We ran PBE, from the optical spectrum on B2 ScPt (wavelength: 633, thickness: 10) and found that its intraband plasma energy ħω_p is 7.09 eV.
When 2H-AgNiO2 in P6_3/mmc is calculated with r²SCAN, from the optical spectrum, the intraband plasma energy ħω_p is 2.76 eV.
When BaNi2P2 in I4/mmm (wavelength: 633, thickness: 10) is calculated with PBEsol, from the optical spectrum, the intraband plasma energy ħω_p is 5.05 eV.
When Li9Cu5Si5 in I-4 (wavelength: 532, thickness: 10) is calculated with PBEsol, from the optical spectrum, the intraband plasma energy ħω_p is 6.14 eV.
We ran r²SCAN, from the optical spectrum on BaIn2Ga2 in I4/mmm and found that its intraband plasma energy ħω_p is 4.09 eV.
We ran PBEsol, from the optical spectrum on Dy2ZrS4 in Cmmm (wavelength: 555, thickness: 200) and found that its intraband plasma energy ħω_p is 4.03 eV.
We ran r²SCAN, from the optical spectrum on LiMgGa in P-3m1 and found that its intraband plasma energy ħω_p is 5.33 eV.
We ran r²SCAN+rVV10, from the optical spectrum on KNa2Bi3 in P4/mmm and found that its intraband plasma energy ħω_p is 7.06 eV.
We ran PBEsol, from the optical spectrum on NbTe in Fm-3m (wavelength: 633, thickness: 10) and found that its intraband plasma energy ħω_p is 5.06 eV.
We ran r²SCAN, from the optical spectrum on Sc2Ir5P2 in P4/mmm and found that its intraband plasma energy ħω_p is 3.37 eV.
When ScPtZn in Pnma is calculated with r²SCAN, from the optical spectrum, the intraband plasma energy ħω_p is 3.98 eV.
When AuSb8 in P-1 (wavelength: 633, thickness: 10) is calculated with r²SCAN, from the optical spectrum, the intraband plasma energy ħω_p is 4.85 eV.